Simulation summary

phonons at Γ and the response to a field (r2SCAN) run on 2H-LiTaSe₂, temperature: 300, bands: hse06, carriers: holes, doping: 19 finished: total (electronic + ionic) dielectric constant passed to AMSET = 16.9, effective polar-mode energy Epo = 39 meV
HSE06 run on SiB₄O₈ (Pba2) finished: calculated bandgap energy = 9.4 eV